GW (G0W0 from PBE) run on ordered Sn0.5Ge0.5O2 [Cmmm] finished: theoretical E_g (direct) = 2.208 eV
PET-OMat-S (machine-learned potential) run on YF3 [Pm-3m] finished: polycrystalline shear modulus in the Voigt-Reuss-Hill approximation = 28.18 GPa, Young's modulus E in the Hill approximation = 74.74 GPa, elastic stiffness coefficient c11 = 191.6 GPa, elastic stiffness coefficient c12 = 11.72 GPa, elastic stiffness coefficient c44 = 9.44 GPa
PET-OMat-S (machine-learned potential) run on GaSc5N6 [P-6m2] finished: formation energy per atom = -1.57 eV per atom
PET-OMAD-S (machine-learned potential) run on VMo2TaC4 [R3m] finished: polycrystalline shear modulus in the Voigt-Reuss-Hill approximation = 156.8 GPa, Young's modulus E in the Hill approximation = 402.8 GPa, elastic stiffness coefficient c11 = 509.6 GPa, elastic stiffness coefficient c12 = 196.7 GPa, elastic stiffness coefficient c13 = 227.9 GPa, elastic stiffness coefficient c33 = 477.4 GPa
PBEsol+SOC run on WSSe, two-dimensional crystal, biaxial in-plane strain ε = +3.2% finished: theoretical VBM–CBM gap = 1.13 eV
DFT-r2SCAN run on TaAg [P4/nmm], at the lattice parameters of ZrAg finished: avg. NN distance r_NN = 2.887 Å, mean bond length between the Ta site and its 14 nearest neighbours = 3.142 Å
r²SCAN+D3(BJ) run on alpha-BeBr2 finished: theoretical E_g (direct) = 6.116 eV
DFT-PBE run on PdCoPt3Ni3 [Pmm2] finished: mass density = 14.33 g cm⁻³, avg. NN distance r_NN = 2.605 Å, a = 3.761 Å, unit-cell parameter b = 3.814 Å, c = 7.485 Å, mean bond length between the Pd site and its 12 nearest neighbours = 2.710 Å
DFT-PBE run on SrTiO3 [Amm2] finished: average electron effective mass = 0.66 m_e; vs experiment: SrTiO3 (phase not stated): electron mass = 5 m_e (1.4e+20 carriers per cm³, 0.3 to 4 K, density-of-states, all ellipsoids, n-type, electronic heat capacity)
DFT-PBEsol run on Sn3PbS2Se2, sheet, +3% biaxial strain in its plane (remark: doubtful) finished: electron affinity = 3.30 eV
PBEsol+U run on NaCuO [I4/mmm], -3% equibiaxial strain in (100) finished: average electron effective mass = 0.62 m_e
DFT-PBEsol run on ordered W0.5Mo0.5 [Cmme], +2% equibiaxial strain in (100) finished: mean atomic volume = 15.9 Å^3/atom
revTPSS run on GaAlAsSb [R3m] (remark: doubtful: it includes the strain energy of another functional's geometry) finished: formation energy per atom = -0.22 eV per atom
MACE-MPA-0 (machine-learned potential) run on Ga2TeSe, sheet, +1% biaxial strain in its plane (remark: without LO-TO splitting) finished: highest-frequency Γ mode without LO–TO splitting = 257 cm^-1
DFT (LDA) run on SiSbBr [P3m1] finished: formation energy per atom = -0.10 eV per atom
MACE-MPA-0 (machine-learned potential) run on TiVO4 [Pmn21], +1.5% biaxial strain in the (001) plane finished: strain energy per atom = 3.827 meV/atom, direction-averaged in-plane stress σ_ip (positive for tension) = 3.833 GPa